When TiO2 in the rutile structure with Ti partially replaced by Nd and Ta (1 and 1, respectively, in 16 formula units) (space group Cm, lowest-energy configuration sampled, fully relaxed at zero pressure) is calculated with r2SCAN+rVV10 (remark: not checked against measurements; the rutile cell is partly reconstructed; the rutile cell can't hold a distortion that may lower it), the Nd-site ECoN is 6.1, the greatest distance of any Nd atom from its ideal site is 0.44 Å, the average distance from Ta to its bonded neighbors is 1.981 Å, the shortest Ta bond length is 1.918 Å, the Ta-site ECoN is 5.9 and the greatest distance of any Ta atom from its ideal site is 0.10 Å.